Within r2SCAN, an In atom (bonded to 6 O; to 5 O without the defect; 3.91 Å from the defect) at an O vacancy (charge +2; the missing O was bonded to 2 In and 1 Ga; nearest metals Ga at 2.2 Å, In at 2.5 Å, Ga at 2.5 Å, In at 2.9 Å and In at 3.5 Å) in amorphous In-Ga oxide (In:Ga = 1:2) (remark: not checked against measurements; a learned potential made the glass; without the cell's charged background, about 0.2 eV higher per unit of positive charge; with the core hole its sign may differ) is found to have an initial-state In 1s core-level binding energy shift relative to the In average in the defect-free film of 0.21 eV and an initial-state In 1s core-level binding energy shift relative to the same atom in the defect-free structure of -0.02 eV.
An In atom (bonded to 5 O; 3.33 Å from the defect) at interstitial H (charge +1; as a hydroxyl; nearest metals In at 2.7 Å, In at 2.8 Å, In at 3.0 Å, Ga at 3.2 Å and Ga at 3.3 Å) in low-density a-InGaZnO4 model with ρ = 5.53 g·cm⁻³ was studied in r2SCAN (remark: not checked against measurements; a learned potential made the glass; includes a lasting rearrangement of the glass; without the cell's charged background, about 0.2 eV higher per unit of positive charge; with the core hole its sign may differ), where its initial-state In 1s core-level binding energy shift relative to the In average in the defect-free film equals -0.05 eV and its initial-state In 1s core-level binding energy shift relative to the same atom in the defect-free structure equals -0.01 eV.
An In atom (bonded to 5 O; 3.56 Å from the defect) at an O vacancy holding two H (charge 0; as two H on metals; the missing O was bonded to 1 In and 2 Ga; nearest metals Ga at 2.0 Å, Ga at 2.2 Å, In at 2.7 Å, In at 3.4 Å and In at 3.6 Å) in amorphous multicomponent oxide with In, Ga and Zn cations in a mole ratio of 3:1:1 was studied in r2SCAN (remark: not checked against measurements; a learned potential made the glass; with the core hole its sign may differ), where its initial-state In 1s core-level binding energy shift relative to the In average in the defect-free film equals -0.16 eV and its initial-state In 1s core-level binding energy shift relative to the same atom in the defect-free structure equals 0.16 eV.
An In atom (bonded to 5 O; to 6 O without the defect; 2.88 Å from the defect) at an O vacancy holding one H (charge -1; as H on metal; the missing O was bonded to 2 In and 2 Ga; nearest metals Ga at 1.7 Å, Ga at 1.9 Å, In at 2.9 Å, In at 3.4 Å and In at 3.4 Å) in amorphous multicomponent oxide with In, Ga and Zn cations in a mole ratio of 3:2:1 was studied in r2SCAN (remark: not checked against measurements; a learned potential made the glass; it may ionize in a larger cell; metals trap two of the electrons, and in HSE06 such forms are almost never as stable as charge +1; includes a lasting rearrangement of the glass; without the cell's charged background, about 0.2 eV higher per unit of positive charge; with the core hole its sign may differ), where its initial-state In 1s core-level binding energy shift relative to the In average in the defect-free film equals 0.61 eV and its initial-state In 1s core-level binding energy shift relative to the same atom in the defect-free structure equals 0.54 eV.
An In atom (bonded to 5 O; 4.00 Å from the defect) at interstitial H (charge -1; as a hydroxyl; nearest metals In at 2.6 Å, In at 2.6 Å, In at 2.7 Å, In at 2.8 Å and In at 3.1 Å) in amorphous multicomponent oxide with In, Ga and Zn cations in a mole ratio of 10:1:1 was studied in r2SCAN (remark: not checked against measurements; a learned potential made the glass; it may ionize in a larger cell; metals trap two of the electrons, and in HSE06 such forms are almost never as stable as charge +1; without the cell's charged background, about 0.2 eV higher per unit of positive charge; with the core hole its sign may differ), where its initial-state In 1s core-level binding energy shift relative to the In average in the defect-free film equals 0.32 eV and its initial-state In 1s core-level binding energy shift relative to the same atom in the defect-free structure equals -0.01 eV.
Within r2SCAN, an In atom (neighbours O at 2.07, 2.10, 2.12, 2.20, 2.39 and 2.44 Å; nearest metal Ga at 2.98 Å) in amorphous oxide of In and Ga in the atomic ratio 1:5 (quenched structure 5, no defects) (remark: not checked against measurements; a learned potential made the glass) is found to have an initial-state In 1s core-level binding energy shift relative to the In average in the defect-free film of 0.07 eV.
An In atom (bonded to 6 O; 3.89 Å from the defect) at an O vacancy holding one H (charge +1; as H on metal; the missing O was bonded to 2 In and 2 Zn; nearest metals Zn at 2.2 Å, Zn at 2.3 Å, In at 2.3 Å, In at 2.6 Å and In at 3.0 Å) in amorphous In-Zn oxide (In:Zn = 2:1) was studied in r2SCAN (remark: not checked against measurements; a learned potential made the glass; without the cell's charged background, about 0.2 eV higher per unit of positive charge; with the core hole its sign may differ), where its initial-state In 1s core-level binding energy shift relative to the In average in the defect-free film equals -0.17 eV and its initial-state In 1s core-level binding energy shift relative to the same atom in the defect-free structure equals -0.03 eV.
Within r2SCAN, an In atom (with a share of the trapped electrons; neighbours O at 2.10, 2.21, 2.22 and 2.64 Å; nearest metal Zn at 2.60 Å; 1.75 Å from the defect) at an O vacancy with one H 3.1 Å away (charge -1; as H on metal; the missing O was bonded to 2 Ga and 1 Zn; the metals nearest to the vacant site are In at 1.8 Å, Zn at 2.1 Å, Ga at 2.7 Å, In at 3.0 Å and Ga at 3.1 Å) in amorphous multicomponent oxide with In, Ga and Zn cations in a mole ratio of 1:1:2 (remark: not checked against measurements; a learned potential made the glass; it may ionize in a larger cell; metals trap two of the electrons, and in HSE06 such forms are almost never as stable as charge +1; without the cell's charged background, about 0.2 eV higher per unit of positive charge; with the core hole its sign may differ) is found to have an initial-state In 1s core-level binding energy shift relative to the In average in the defect-free film of 0.02 eV and an initial-state In 1s core-level binding energy shift relative to the same atom in the defect-free structure of -0.23 eV.
An In atom (bonded to 6 O; to 5 O without the defect; 3.26 Å from the defect) at an O vacancy (charge +2; the missing O was bonded to 3 In and 1 Ga; nearest metals In at 2.2 Å, Ga at 2.2 Å, In at 2.3 Å, In at 2.5 Å and In at 3.3 Å) in amorphous oxide of In and Ga in the atomic ratio 3:1 was studied in r2SCAN (remark: not checked against measurements; a learned potential made the glass; the structure isn't a minimum in HSE06; without the cell's charged background, about 0.2 eV higher per unit of positive charge; with the core hole its sign may differ), where its initial-state In 1s core-level binding energy shift relative to the In average in the defect-free film equals 0.04 eV and its initial-state In 1s core-level binding energy shift relative to the same atom in the defect-free structure equals 0.07 eV.
An In atom (bonded to 5 O; 2.51 Å from the defect) at an O vacancy with one H 4.2 Å away (charge +1; as H on metal; the missing O was bonded to 3 In and 1 Zn; the metals nearest to the vacant site are In at 2.0 Å, In at 2.3 Å, In at 2.5 Å, Zn at 2.6 Å and Zn at 2.6 Å) in amorphous In-Zn oxide (In:Zn = 1:1) was studied in r2SCAN (remark: not checked against measurements; a learned potential made the glass; without the cell's charged background, about 0.2 eV higher per unit of positive charge; with the core hole its sign may differ), where its initial-state In 1s core-level binding energy shift relative to the In average in the defect-free film equals 0.34 eV and its initial-state In 1s core-level binding energy shift relative to the same atom in the defect-free structure equals 0.14 eV.
An In atom (bonded to 6 O; 3.81 Å from the defect) at an O vacancy (charge +2; the missing O was bonded to 4 In; nearest metals In at 2.2 Å, In at 2.4 Å, In at 2.6 Å, In at 2.7 Å and In at 3.5 Å) in amorphous oxide of In and Ga in the atomic ratio 2:1 was studied in r2SCAN (remark: not checked against measurements; a learned potential made the glass; without the cell's charged background, about 0.2 eV higher per unit of positive charge; with the core hole its sign may differ), where its initial-state In 1s core-level binding energy shift relative to the In average in the defect-free film equals 0.04 eV and its initial-state In 1s core-level binding energy shift relative to the same atom in the defect-free structure equals 0.25 eV.
An In atom (bonded to 5 O; to 6 O without the defect; 2.36 Å from the defect) at an O vacancy holding two H (charge +2; as one H on metal and a hydroxyl; the missing O was bonded to 4 In; nearest metals In at 2.1 Å, In at 2.1 Å, In at 2.4 Å, In at 2.6 Å and In at 3.5 Å) in amorphous In2O3 (a-In2O3) was studied in r2SCAN (remark: not checked against measurements; a learned potential made the glass; without the cell's charged background, about 0.2 eV higher per unit of positive charge; with the core hole its sign may differ), where its initial-state In 1s core-level binding energy shift relative to the In average in the defect-free film equals -0.24 eV and its initial-state In 1s core-level binding energy shift relative to the same atom in the defect-free structure equals 0.47 eV.